Computed values

CaF2-type CoSi2, yttrium-on-cobalt substitution (Y_Co)
functional: PBEsol
remark: it may have changed its form; not checked against measurements
change in formation energy at +2% biaxial strain in the (001) plane in the most favourable orientation: -708 meV

diamond (C), magnesium-oxygen pair (Mg_C–O_C), global-minimum configuration found for each charge state
functional: HSE06
remark: the spin is unsure; it may have changed its form
change in formation energy at +2% biaxial strain in the (001) plane in the most favourable orientation (charge 0): -1515 meV
change in formation energy at +1% strain under uniaxial stress along [110] in the most favourable orientation (charge 0): -454 meV